Computed values

When Te3Se4 (C2/m) (at 1.5 GPa) is calculated with rev-vdW-DF2, the volume is 28 A^3/atom.

When rhombohedral Mg3BeS2Se2 (R3m) (under biaxial strain of -0.75% in the (10-10) plane) is calculated with HSE06, the volume is 22 A^3/atom.

When rhombohedral CdHg4S3Se2 (R3m) is calculated with TASK, the mean density of states in a window of roughly ±0.2 eV centred on EF is 0.362 states/eV per atom.

When orthorhombic HgPbSe2 (Pnma) is calculated with PET-OMAD-S (machine-learned potential), the enthalpy of formation is -0.3 eV per atom.

When orthorhombic CdZnSn4Pb2Te8 (Fmmm) is calculated with SOGGA, the enthalpy of formation is -0.3 eV per atom.

We ran PBEsol on rhombohedral Al6PtCo (R3m) (same cell size and shape as CoNiAl6) and found that its magnetization M is 0.1 μ_B/atom.

When tetragonal rubidium tetrafluoroaurate (P4/mmm) is calculated with SG4, the computed band gap is 0.0 eV.

We ran HSE06+D3 on triclinic CdClI (P-1) (Cm-ordered, unlike-pair fraction 58%) and found that its energy relative to the C2/m ordering is 10.55 meV per atom.

When tetragonal NiMn2W (P4/mmm) is calculated with LDA, the magnetization M is 0.2 μ_B/atom.

We ran r2SCAN on orthorhombic Co2Ru3Ni (Amm2) and found that its lattice constant a is 4.149 angstrom, its lattice parameter b is 2.629 angstrom, its unit-cell parameter c is 13.50 angstrom, its calculated density is 10.82 g cm⁻³, its mean NN distance is 2.554 angstrom and its shortest Ru–neighbor distance in the first coordination shell is 2.550 angstrom.

We ran PBEsol on orthorhombic W3Mo5Ta (Imm2) and found that its mean density of states in a window of roughly ±0.2 eV centred on EF is 0.458 states/eV per atom.

We ran PBEsol on rhombohedral TlLaS2 (R-3m) and found that its bulk elastic modulus is 46 GPa.

We ran PBEsol on zinc blende beryllium sulfide (under biaxial strain of +1% in the (001) plane) and found that its electron band mass is 0.37 m₀.

We ran r2SCAN on tetragonal Ir3NbV2 (P4/mmm) and found that its bulk elastic modulus is 288 GPa.

We ran PBEsol on triclinic NiLaO4 (P-1) and found that its mean density of states in a window of roughly ±0.2 eV centred on EF is 0.522 states/eV per atom, its degree of spin polarisation around EF is -80.40 % and its maximum spin magnetic moment on a single atom is 0.534 Bohr magnetons.

When cubic Rh3Ti5 (Im-3m) is calculated with r2SCAN, the bulk elastic modulus is 181 GPa.